Calculated properties

* ordered Cd0.6Hg0.4S0.8Se0.2 (I-4m2, no. 119): PET-MAD-S 1.6+D3(BJ) (machine-learned potential) (remark: without LO-TO splitting) highest zone-center phonon frequency 286 cm-1
* Sc2IrCoGa4 (Amm2, no. 38): PBEsol (remark: without LO-TO splitting) highest zone-center phonon frequency 254 cm-1
* CoMoAs2 (P6_3/mmc, no. 194): MACE-MPA-0 (machine-learned potential) (remark: without LO-TO splitting) highest zone-center phonon frequency 239 cm-1
* ordered W0.6Mo0.4S2 (Cm, no. 8): PET-OMAD-S+D3(BJ) (machine-learned potential) (remark: without LO-TO splitting) highest zone-center phonon frequency 450 cm-1
* Cd2HgS2Te (Imm2): PET-MAD-S 1.6 (machine-learned potential) (remark: without LO-TO splitting) highest zone-center phonon frequency 272 cm-1
* Nb2Fe (I4/mcm): PBEsol (remark: without LO-TO splitting) highest zone-center phonon frequency 298 cm-1
* CoPt3Cu2 (Pmm2, no. 25): EAM (force field) (remark: without LO-TO splitting) highest zone-center phonon frequency 243 cm-1
* ThOHCl (R-3m): MACE-MPA-0+D3(BJ) (machine-learned potential) (remark: without LO-TO splitting) highest zone-center phonon frequency 1226 cm-1